{"compound": "cubic Sc2O3", "space_group": "Ia-3", "system": "Gd substituting for Sc (site 1 of 2), 1 in 16", "method": "GGA-PBEsol", "total spin magnetic moment of the cell [μB]": 7, "largest local magnetic moment (spin contribution) [μB]": 6.823}
{"compound": "Mg₄Zn₃O₇", "space_group": "R3", "system": "silver at the zinc position, 1 out of 6", "method": "TPSS", "total spin magnetic moment of the cell [μB]": 1, "largest local magnetic moment (spin contribution) [μB]": 0.399}